Computed values

At the r2SCAN with spin-orbit coupling level, F<sub>6</sub>HgPt (#148) shows a r²SCAN spin-splitting energy ΔE at the VBM of 0.000 meV, a Rashba spin-orbit coupling strength at the top of the valence band in r2SCAN of 0.00 eV Å, a conduction-band-edge spin splitting calculated with r²SCAN of 0.000 meV, a CBM Rashba splitting parameter calculated with r²SCAN of 0.00 eV Å and a r2SCAN VBM valley splitting of 0.000 meV. According to r2SCAN with spin-orbit coupling, ordered Cs<sub>0.5</sub>Rb<sub>0.5</sub>MgBi (#99) has a r²SCAN spin-splitting energy ΔE at the VBM of 0.000 meV, a Rashba spin-orbit coupling strength at the top of the valence band in r2SCAN of 0.01 eV Å, a conduction-band-edge spin splitting calculated with r²SCAN of 0.000 meV, a CBM Rashba splitting parameter calculated with r²SCAN of 0.02 eV Å and a r2SCAN VBM valley splitting of 0.000 meV. According to r2SCAN with spin-orbit coupling, BaBiO2I (Cmcm) has a r²SCAN spin-splitting energy ΔE at the VBM of 0.000 meV, a Rashba spin-orbit coupling strength at the top of the valence band in r2SCAN of 0.00 eV Å, a conduction-band-edge spin splitting calculated with r²SCAN of 0.000 meV, a CBM Rashba splitting parameter calculated with r²SCAN of 0.00 eV Å and a r2SCAN VBM valley splitting of 0.000 meV. According to r2SCAN with spin-orbit coupling, SiHTe (R-3) has a r²SCAN spin-splitting energy ΔE at the VBM of 0.000 meV, a Rashba spin-orbit coupling strength at the top of the valence band in r2SCAN of 0.00 eV Å, a conduction-band-edge spin splitting calculated with r²SCAN of 0.000 meV, a CBM Rashba splitting parameter calculated with r²SCAN of 0.00 eV Å and a r2SCAN VBM valley splitting of 0.000 meV. At the r2SCAN with spin-orbit coupling level, Ca<sub>2</sub>H<sub>7</sub>La (#156) shows a r²SCAN spin-splitting energy ΔE at the VBM of 0.000 meV, a Rashba spin-orbit coupling strength at the top of the valence band in r2SCAN of 0.01 eV Å, a conduction-band-edge spin splitting calculated with r²SCAN of 56 meV and a r2SCAN VBM valley splitting of 0.000 meV. At the r2SCAN with spin-orbit coupling level, SbAs3S6 (P1) shows a r²SCAN spin-splitting energy ΔE at the VBM of 1 meV, a Rashba spin-orbit coupling strength at the top of the valence band in r2SCAN of 0.06 eV Å, a r2SCAN share of the spin texture along one axis near the VBM of 91 %, an overall uniaxial spin fraction at the valence band maximum in r²SCAN of 91 % and a conduction-band-edge spin splitting calculated with r²SCAN of 13 meV. At the r2SCAN with spin-orbit coupling level, As<sub>2</sub>Au<sub>3</sub>Cs<sub>3</sub> (#166) shows a r²SCAN spin-splitting energy ΔE at the VBM of 0.000 meV, a Rashba spin-orbit coupling strength at the top of the valence band in r2SCAN of 0.00 eV Å, a conduction-band-edge spin splitting calculated with r²SCAN of 0.000 meV, a CBM Rashba splitting parameter calculated with r²SCAN of 0.00 eV Å and a r2SCAN VBM valley splitting of 0.000 meV. At the r2SCAN with spin-orbit coupling level, Bi<sub>2</sub>Cs<sub>5</sub>Cu (#166) shows a r²SCAN spin-splitting energy ΔE at the VBM of 0.000 meV, a Rashba spin-orbit coupling strength at the top of the valence band in r2SCAN of 0.00 eV Å, a conduction-band-edge spin splitting calculated with r²SCAN of 0.000 meV, a CBM Rashba splitting parameter calculated with r²SCAN of 0.00 eV Å and a r2SCAN VBM valley splitting of 0.000 meV.